Compound  Space group  Theory  Remark  Magnetic moment per atom [μB per atom]
PrEuTiO₄  P2₁  r2SCAN+U  4f moments left out; the magnetic order is undecided  1.14